Experimentally, Cu (Fm-3m) has a bulk modulus of 140 GPa (cold-drawn).
Q: What does PBEsol give for Cu in Fm-3m?
A: The bulk modulus is 172 GPa.